Computed values

[DFT-PBEsol] amorphous SiO2 surface model (OH coverage = 4.1 nm⁻²), band of the symmetric Si-O stretch of OH bonded to Si (one mode per cell) at the reacting site before the step O-H* + (O)2Hf(C5H5)(NMe2)* → (O)3Hf(C5H5)* + HNMe2 (earlier: HfCp(NMe2)3 binds at O-H and loses NMe2 as HNMe2, then the grafted group loses NMe2 as HNMe2 to another O-H), supercell cross-section 1.5 nm² (remark: not checked against measurements; one small patch, and a learned potential made the glass; rough, from few k-points): absolute IR intensity A per cell (E ∥ surface, both directions summed) = 16 km/mol